Within DFT-r2SCAN, the trigonal PtCuSn2(0001) surface [No. 164] (Sn termination above Pt) is found to have a work function of 4.00 eV.
Within DFT-HSE06, interstitial H (H_i) in monoclinic B4C (boron carbide) [No. 8] is found to have a transition level above valence band (+1/-1) of 2.32 eV and a transition level below conduction band (+1/-1) of 1.47 eV.
Within DFT-r2SCAN, the orthorhombic Cu2ZnGeTe2S2(010) surface [No. 42] (Cu2Te2 termination above ZnGeS2) is found to have a work function of 5.11 eV.
Within r²SCAN with HSE06 band edges, a vacant Ag site (VAg) in hexagonal SrAgP [No. 194] (at the allowed chemical potentials that minimize its formation energy) is found to have a formation energy with Fermi level in mid gap of -0.26 eV.
Within r²SCAN with HSE06 band edges, a vacant Mg site (VMg) in cubic Mg3ZnO4 [No. 215] is found to have a unpaired electrons (charge -1) of 1 and a unpaired electrons (charge -2) of 0.00.
A neutral vacant La site (VLa) in orthorhombic La4O4Se2S [No. 38] (2b site (0.5, 0, 0.02), under La-rich conditions) was studied in DFT-r2SCAN, where its formation energy equals 10.86 eV.
B on Si's site next to N on O's site in HfSiO4 [I41/amd] was studied in DFT-HSE06, where its net spin moment (charge +3) equals 1 μB, its net spin moment (charge -1) equals 1 μB and its net spin moment (charge -2) equals 0 μB.
The F–Hf complex (FO–HfY) in cubic yttria was studied in PBE0, where its transition level above valence band (+2/0) equals 5.03 eV, its transition level above valence band (0/-1) equals 5.80 eV and its transition level above valence band (-1/-2) equals 5.92 eV.
A small electron polaron in monoclinic NaBr·2H2O [No. 14] was studied in r²SCAN+rVV10 (remark: no self-trapped carrier was found), where its trapping energy equals 0.00 eV.
Within r²SCAN+rVV10, a random alloy of Cu2ZnSi0.333Ge0.667Te4 [I-42m] is found to have a mean nearest neighbour distances (Si–Te) of 2.56 Å and a mean nearest neighbour distances (Ge–Te) of 2.63 Å.
Ca3Sb2Te2S4 [R-3m] was studied in r²SCAN+rVV10, where its calculated layer band gap equals 1.70 eV, its calculated layer least direct gap equals 1.90 eV and its calculated layer band gap with spin-orbit coupling equals 1.37 eV.
Sr on In's site in SrIn2Se4 [Fddd] (site 32h at 0.09 0.0 0.95) was studied in r²SCAN+rVV10 with HSE06 band edges (remark: further charges may be stable), where its zero phonon line (electron capture at charge 0) equals 1.73 eV, its relaxation energy (electron capture at charge 0) equals 0.57 eV, its mean phonon energy (electron capture at charge 0) equals 19 meV, its lower bound on the Huang Rhys factor (electron capture at charge 0) equals 29.8, its classical barrier to nonradiative capture (electron capture at charge 0) equals 0.59 eV and its emission peak if radiative (electron capture at charge 0) equals 1.16 eV.
Within DFT-r2SCAN, the (110) surface of thortveitite-type Ca2As2O7 [C2/m] (ending in 2 O over Ca, from the bulk band edges) is found to have an electron affinity of 2.38 eV.
Sb on Si's site next to interstitial O in diamond cubic Si [Fd-3m] was studied in DFT-HSE06 (remark: shallow levels aren't counted), where its only stable charge equals 1 e.
A Li-for-Ca substitution (LiCa) in triclinic CaGeO3 (calcium metagermanate) [No. 2] (2i site at (0.28, 0.89, 0.87)) was studied in r²SCAN with HSE06 band edges, where its emission width at 300 K (electron capture at charge 0) equals 0.80 eV.
Mg2P2Se6 [R-3] was studied in r²SCAN+rVV10, where its layer strain when freed equals 0.0 %, its layer spacing in the crystal equals 6.74 Å and its shortest contact between layers equals 3.94 Å.